Computed values

## TaNb<sub>2</sub>N<sub>5</sub> (Cmc2<sub>1</sub>)
PBEsol results
excess enthalpy over a mechanical mixture of Cmcm Ta<sub>3</sub>N<sub>5</sub> and Cmcm Nb<sub>3</sub>N<sub>5</sub>: 2.124 meV atom⁻¹
m<sub>h</sub>* (harmonic average over directions): 0.532 m0